{"formula": "an N vacancy near the interface of Si3N4 on Si(001)", "case": "3.7 Å into the amorphous Si3N4 from interface 1, at a site bonded to 3 Si", "xc": "TASK", "remark": "one site in one model; shallow levels aren't counted", "preferred charge state for a Fermi level at the Si valence-band edge [e]": 1, "equilibrium charge state at E_F = E_C in Si [e]": -1}
{"formula": "near-interfacial V_O (H added) in Si4O5N2/Si(001)", "case": "depth in a-Si4O5N2 = 0.3 Å, relative to interface 1", "xc": "TASK", "remark": "one site in one model; shallow levels aren't counted; its depth differs with its charge", "preferred charge state for a Fermi level at the Si valence-band edge [e]": 1, "equilibrium charge state at E_F = E_C in Si [e]": -1}
{"formula": "Si vacancy close to the Si(001)/SiO2 interface in model no. 3", "case": "3.3 Å into the Si from interface 2, Si coordination 4", "xc": "TASK", "remark": "one site in one model; shallow levels aren't counted; the defect moves or rebonds away from this site; a nearby site is lower; a lower state of another sort isn't counted", "preferred charge state for a Fermi level at the Si valence-band edge [e]": 1, "equilibrium charge state at E_F = E_C in Si [e]": -2}
{"formula": "a Si dangling bond (backed by three Si) near the interface of Hf0.5Zr0.5O2/SiO2 on Si(001)", "case": "0.7 Å into the Si from interface 4, the lower (001) face of Si against SiO2", "xc": "HSE06", "remark": "one site in one model; shallow levels aren't counted", "preferred charge state for a Fermi level at the Si valence-band edge [e]": 0.00, "equilibrium charge state at E_F = E_C in Si [e]": -1}
{"formula": "Si dangling bond (backed by two Si and one O) with P in place of the Si near the interface of Al2O3 on Si(001)", "case": "at a depth of 0.6 Å in Si, measured from interface 2 between its lower (001) face and Al2O3", "xc": "HSE06", "remark": "one site in one model; shallow levels aren't counted", "preferred charge state for a Fermi level at the Si valence-band edge [e]": 0.00, "equilibrium charge state at E_F = E_C in Si [e]": -2}
{"formula": "a Si dangling bond (backed by two Si and one O) with P in place of the Si near the interface of HfO2 on Si(001)", "case": "0.5 Å into the Si from interface 1, the upper (001) face of Si against HfO2", "xc": "r2SCAN", "remark": "one site in one model; shallow levels aren't counted", "preferred charge state for a Fermi level at the Si valence-band edge [e]": 0.00, "equilibrium charge state at E_F = E_C in Si [e]": -2}